DFT results

4H-carborundum, Al$_{\mathrm{Si}}$-C$_{\mathrm{i}}$, 4H polytype, charge 0, spin 1/2, on the quasi-cubic site of Si, about Cs symmetry, nucleus: Si with 5 C at 1.84 to 1.98 Å, 1.98 Å from the atom with the most spin by DD-PBE0 on HSE06 geometries => integrated spin magnetization in the atom's Voronoi volume 0.047 electrons
Si (elemental silicon), Ag$_{\mathrm{Si}}$ defect, charge -2, spin 1/2, about C1 symmetry, nucleus: Si with 4 Si at 2.35 to 2.36 Å, 3.84 Å from the atom with the most spin by HSE06 hybrid DFT => integrated spin magnetization in the atom's Voronoi volume 0.023 electrons, integrated s spin density inside the atomic PAW sphere 0.002 electrons, atomic p spin population ρ$_{p}$ (PAW sphere) 0.008 electrons, d-orbital spin population in the atom's PAW sphere 0.001 electrons
α-aluminum(III) oxide (R-3c, no. 167), Cu$_{\mathrm{i}}$ defect, charge 0, spin 1/2, about C1 symmetry, nucleus: O with 4 Al at 1.84 to 2.10 Å and 1 Cu at 2.35 Å, 2.1 Å from the atom with the most spin by r2SCAN on HSE06 geometries (remark: this charge is never the stable one) => integrated spin magnetization in the atom's Voronoi volume 0.096 electrons
sinoite (disilicon dinitride oxide), V$_{\mathrm{O}}$-V$_{\mathrm{Si}}$, charge 0, spin 1, about C1 symmetry, nucleus: Si with 1 O at 1.62 Å and 3 N at 1.70 to 1.74 Å, 3.4 Å from the atom with the most spin by HSE06 hybrid DFT (remark: the ground state is unsure) => integrated spin magnetization in the atom's Voronoi volume 0.004 electrons, integrated s spin density inside the atomic PAW sphere -0.004 electrons, atomic p spin population ρ$_{p}$ (PAW sphere) -0.005 electrons, d-orbital spin population in the atom's PAW sphere 0.007 electrons